When Fe₃KO₆ in C2/m, No. 12 is calculated with r2SCAN meta-GGA, the magnetisation μ_0M computed with the r²SCAN functional is 0.00 T.